formula & space group & case & method & remark & result \\
\hline
HgNBr & P2$_1$/c & at 4 GPa & PW91 & - & hole mass (harmonic mean over directions) 0.396 m_e \\
MgZn5S3Se3 & P3m1 & - & r²SCAN & - & hole mass (harmonic mean over directions) 0.394 m_e \\
TaNbO$_5$ & Pmc2$_1$ & uniaxial strain ε = +1.5% along [010] & AM05 & doubtful & hole mass (harmonic mean over directions) 5.138 m_e \\
Cs$_2$Pb$_2$ClBr$_5$ & Fmm2 & (010)-plane biaxial strain: -2.4% & r²SCAN & - & hole mass (harmonic mean over directions) 0.262 m_e; energy relative to the unstrained cell 6.287 meV/atom; mean in-plane stress, positive in tension -1.051 GPa \\
LaLuGeI$_2$ & - & ultrathin sheet & PBE & doubtful: the gap is so narrow that the bands may be inverted & hole mass (harmonic mean over directions) 0.435 m_e \\
geikielite (magnesium titanate) & R-3 & - & LDA & doubtful & hole mass (harmonic mean over directions) 2.168 m_e \\
Mg$_2$Pb$_2$SeTe$_3$ & Fmm2 & - & r²SCAN & doubtful & hole mass (harmonic mean over directions) 0.445 m_e \\
In$_3$GaSe$_3$S & P3m1 & (0001)-plane biaxial strain: -1.5% & PBE+D3(BJ) & - & hole mass (harmonic mean over directions) 0.218 m_e; energy relative to the unstrained cell 3.358 meV/atom; mean in-plane stress, positive in tension -1.348 GPa \\